[r2SCAN] (11-22) Ta₅Nb₂ surface (P6/mmm, No. 191): work function = 3.8 eV